First-principles data

tetragonal MgTaPd2 in P4/mmm by r²SCAN => magnitude of the Pd quadrupole coupling constant 24.2 MHz, highest Pd NQR frequency 7.26 MHz
rhombohedral Rb2Pd(IO3)6 in R-3 by r²SCAN => magnitude of the I quadrupole coupling constant 913 MHz, highest I NQR frequency 269 MHz
Ca2Pt4InGe3 in P-4m2 by r²SCAN => magnitude of the In quadrupole coupling constant 154 MHz, highest In NQR frequency 25.6 MHz
monoclinic RbKTiO3 in P21/m by r²SCAN => magnitude of the K quadrupole coupling constant 3.61 MHz, highest K NQR frequency 1.85 MHz, EFG tensor eigenvalue V_zz for Ti 1.93 ×10²¹ V/m², η_Q(Ti) 0.68, magnitude of the Ti quadrupole coupling constant 11.5 MHz, highest Ti NQR frequency 2.34 MHz
orthorhombic CaLaPt in Amm2 by r²SCAN => magnitude of the La quadrupole coupling constant 51.0 MHz, highest La NQR frequency 10.1 MHz
SrMgPdCu in R3m by r²SCAN => magnitude of the Mg quadrupole coupling constant 12.7 MHz, highest Mg NQR frequency 3.81 MHz, EFG tensor eigenvalue V_zz for Pd 5.14 ×10²¹ V/m², η_Q(Pd) 0.00, magnitude of the Pd quadrupole coupling constant 82.0 MHz, highest Pd NQR frequency 24.6 MHz
orthorhombic NaCuPuTe3 in Cmcm by r2SCAN+rVV10 => magnitude of the Cu quadrupole coupling constant 1.64 MHz, highest Cu NQR frequency 0.837 MHz
monoclinic Li2Cu(AsO4)(CO3) in P21/m by r²SCAN => magnitude of the As quadrupole coupling constant 36.3 MHz, highest As NQR frequency 18.2 MHz
tetragonal SrPd2GeSb in P4/nmm by r²SCAN => magnitude of the Ge quadrupole coupling constant 35.3 MHz, highest Ge NQR frequency 5.89 MHz, EFG tensor eigenvalue V_zz for Sb 6.68 ×10²¹ V/m², η_Q(Sb) 0.00, magnitude of the Sb quadrupole coupling constant 87.7 MHz, highest Sb NQR frequency 26.3 MHz
monoclinic CoCu2Al8 in C2/m by r²SCAN => magnitude of the Cu quadrupole coupling constant 5.34 MHz, highest Cu NQR frequency 2.76 MHz
LaYZn2As2O2 in P4mm by r²SCAN => magnitude of the O quadrupole coupling constant 0.741 MHz, highest O NQR frequency 0.221 MHz
orthorhombic BaGdCuSe3 in Cmcm by r2SCAN+rVV10 => magnitude of the Gd quadrupole coupling constant 75.6 MHz, highest Gd NQR frequency 39.2 MHz, EFG tensor eigenvalue V_zz for Cu -1.10 ×10²¹ V/m², η_Q(Cu) 0.57, magnitude of the Cu quadrupole coupling constant 5.85 MHz, highest Cu NQR frequency 3.08 MHz
NaNiAsO4 in R-3 by r2SCAN+U => magnitude of the Ni quadrupole coupling constant 0.475 MHz, highest Ni NQR frequency 0.238 MHz, EFG tensor eigenvalue V_zz for As -7.34 ×10²¹ V/m², η_Q(As) 0.00, magnitude of the As quadrupole coupling constant 55.2 MHz, highest As NQR frequency 27.6 MHz
orthorhombic PtSO4 in Ibam by r2SCAN+rVV10 => magnitude of the O quadrupole coupling constant 8.68 MHz, highest O NQR frequency 2.41 MHz
rhombohedral Ti2InN in R-3m by r²SCAN => magnitude of the In quadrupole coupling constant 451 MHz, highest In NQR frequency 75.1 MHz, EFG tensor eigenvalue V_zz for N 0.09 ×10²¹ V/m², η_Q(N) 0.00, magnitude of the N quadrupole coupling constant 0.044 MHz, highest N NQR frequency 0.033 MHz
orthorhombic BaCuScTeS2 in Cmcm by r2SCAN+rVV10 => magnitude of the Cu quadrupole coupling constant 12.7 MHz, highest Cu NQR frequency 6.67 MHz, EFG tensor eigenvalue V_zz for Sc 1.21 ×10²¹ V/m², η_Q(Sc) 0.89, magnitude of the Sc quadrupole coupling constant 6.41 MHz, highest Sc NQR frequency 1.26 MHz
monoclinic BiZnF5 in C2/c by r²SCAN => magnitude of the Zn quadrupole coupling constant 20.8 MHz, highest Zn NQR frequency 6.20 MHz
tetragonal Sr2Ni4BiSb3 in P-4m2 by r²SCAN => magnitude of the Bi quadrupole coupling constant 565 MHz, highest Bi NQR frequency 94.1 MHz
tetragonal CsCaBr3 in I4/mcm by r2SCAN+rVV10 => magnitude of the Ca quadrupole coupling constant 0.301 MHz, highest Ca NQR frequency 0.064 MHz
tetragonal Ti2Pd2Cu2InAl in P-4m2 by r²SCAN => magnitude of the Cu quadrupole coupling constant 4.41 MHz, highest Cu NQR frequency 2.43 MHz, EFG tensor eigenvalue V_zz for In 1.05 ×10²¹ V/m², η_Q(In) 0.00, magnitude of the In quadrupole coupling constant 19.6 MHz, highest In NQR frequency 3.27 MHz
Hf3NiAl2C in Fd-3m by r²SCAN => magnitude of the Ni quadrupole coupling constant 3.05 MHz, highest Ni NQR frequency 1.52 MHz, EFG tensor eigenvalue V_zz for Al -0.06 ×10²¹ V/m², η_Q(Al) 0.00, magnitude of the Al quadrupole coupling constant 0.212 MHz, highest Al NQR frequency 0.063 MHz
monoclinic PbGdAgS3 in C2/m by r²SCAN => magnitude of the Gd quadrupole coupling constant 58.1 MHz, highest Gd NQR frequency 29.4 MHz
trigonal CsBiHgBr6 in P312 by r2SCAN+rVV10 => magnitude of the Bi quadrupole coupling constant 10.2 MHz, highest Bi NQR frequency 1.70 MHz, EFG tensor eigenvalue V_zz for Br -20.8 ×10²¹ V/m², η_Q(Br) 0.52, magnitude of the Br quadrupole coupling constant 155 MHz, highest Br NQR frequency 81.0 MHz
hexagonal La3RuTl in P63/m by r²SCAN => magnitude of the Ru quadrupole coupling constant 189 MHz, highest Ru NQR frequency 56.8 MHz, EFG tensor eigenvalue V_zz for Tl -9.41 ×10²¹ V/m², η_Q(Tl) 0.00